First-principles data

| Crystal | Symmetry | System | Theory | Remark | Equilibrium activation energy of diffusion by Zr vacancies, from its most stable site (Zr-rich) [eV] | Equilibrium activation energy of diffusion by Zr vacancies, from its most stable site (N-rich) [eV] |
|---|---|---|---|---|---|---|
| cubic ZrN | Fm-3m | Sc solute, chemical-potential range limited by precipitation of the pure elements or by vacancies forming spontaneously, without other compounds as competing phases | DFT-r2SCAN | this method missed its lab check | 6.64 | 4.42 |